La2Ru4GeSb3 [P-4m2], on the lattice of La2Ni4GeSb3
functional: LDA
theoretical band gap: 0.00 eV

tetragonal ScCuOTe [P4/nmm, no. 129]
functional: HSE06
theoretical band gap: 1.30 eV

tetragonal In2CaTe4 [I422, no. 97]
functional: revTPSS
theoretical band gap: 0.91 eV

trigonal SnGe2STe2 [P-3m1, no. 164], pressure: 2 GPa
functional: HSE06
theoretical band gap: 0.00 eV

orthorhombic F (fluorine) [Cmce, no. 64], pressure: 8 GPa
functional: r2SCAN
theoretical band gap: 3.47 eV

monoclinic C8H20Cl4Se2Sn [P21/c, no. 14]
functional: HSE06+D3(BJ)
theoretical band gap: 3.70 eV

hexagonal Ru3Mo2Co [P-6m2, no. 187]
functional: r2SCAN
theoretical band gap: 0.00 eV

B19 WIr [Pmma], +3.38% shear strain between [001] and [100]
functional: HSE06
theoretical band gap: 0.00 eV